Computed values

With r²SCAN+rVV10, we obtain for a C atom (in a molecule with no bond to the surface; bonded to 2 H, C and Ga; one of 3 alike) of intact adsorbed GaEt3 on non-crystalline SiO2 carrying 4.1 Si-CH3 terminations per nm² of surface (θ = 0.69 nm⁻²) (remark: one small patch, and a learned potential made the glass) a bond length d(C-H) of 1.10 Å, a bonded C–C distance of 1.53 Å, a bond length d(C-Ga) of 1.98 Å and a vertical position with respect to the top non-H surface atom prior to adsorption of 0.8 Å.